compound, symmetry, case, theory, remark, result
InGaZnO4 quenched into the amorphous state at 3 K ps⁻¹, -, "O atom (bonded to 2 In and 1 Ga; 3.45 Å from the defect) at an O vacancy (charge 0; the missing O was bonded to 3 Ga; nearest metals Ga at 1.7 Å, Ga at 1.9 Å, Ga at 2.4 Å, Ga at 2.8 Å and Zn at 3.3 Å)", LAK on r2SCAN geometries, such values missed their lab check; a learned potential made the glass, quadrupole coupling C_Q of ¹⁷O -4.57 MHz
Ga12Lu4Ni, "Im-3m, No. 229", r2SCAN lattice parameters and atomic positions, HSE06 + Boltzmann transport with a constant mean free path, not checked against measurements, "transverse orbital magnetoresistance Δρ/ρ (averaged over three axes, with field times mean free path at 100 T nm) 11 %; transverse orbital magnetoresistance Δρ/ρ (averaged over three axes, with field times mean free path at 1000 T nm) 290 %; longitudinal orbital magnetoresistance Δρ/ρ (averaged over three axes, with field times mean free path at 100 T nm) 6.5 %; longitudinal orbital magnetoresistance Δρ/ρ (averaged over three axes, with field times mean free path at 1000 T nm) 44 %"
diamond-cubic Ge, "Fd-3m, No. 227", "O-O pair (O_i–O_i), at the measured lattice, charge 0, Cs symmetry, local vibrational mode: the highest of 4, shared by the defect's O and O", HSE06, -, "harmonic wavenumber (64-site cell, one k-point) 818 cm-1"
"Si0.5Ge0.5(100), with OH on each dimer's Si and H on its Ge, on alternate sides of the row, after replacing 0.8 OH per nm² by F", -, 1.23 nm² supercell, HSE06//r2SCAN+rVV10, one random arrangement of the alloy; r2SCAN+rVV10 missed its lab check on level shifts, shift of the vacuum level from the unmodified surface (against the potential deep in the slab) 0.22 eV
alpha-quartz O2Si, "P3_221, No. 154", "B-Al pair (B_Si–Al_Si), charge -1, spin 1/2, about C1 symmetry, nucleus: Al with 4 O at 1.70 to 1.84 Å, part of the defect, 1.84 Å from the atom with the most spin", DD-PBE0 on HSE06 geometries, "HSE06, which gave the structure, may spread the hole too far; the isotropic part lacks core polarization", isotropic ²⁷Al hyperfine coupling a -25.6 MHz; axial ²⁷Al hyperfine coupling b (A∥ = a + 2b) 1.08 MHz
4H-SiC(000-1) with single-bilayer steps and hydrogen passivation everywhere but the reaction site, -, "reaction Cl* + H* → HCl(g) (recombinative desorption) at two neighbouring atoms of a step's edge (Si-Cl and Si-H), 2.62 nm² supercell", r2SCAN+rVV10, -, zero-point correction to the reaction energy (to the separated products) -0.11 eV
hcp Ru, "P6_3/mmc, No. 194", "N interstitial migration, path: the lowest for long-range travel along one line", r2SCAN, -, migration barrier 0.99 eV
HMe-amd adsorbed on Ni-terminated δ-Ni2Si(100) (axes b < a < c), -, "HMe-amd: N,N'-dimethylacetamidine", detailed balance with unit sticking on r2SCAN+rVV10//rev-vdW-DF2, the same calculation in rev-vdW-DF2 missed its lab check on binding energies, log10 of the desorption rate constant in s⁻¹ (200 °C) -4.1; log10 of the desorption rate constant in s⁻¹ (300 °C) -0.2; log10 of the desorption rate constant in s⁻¹ (400 °C) 2.5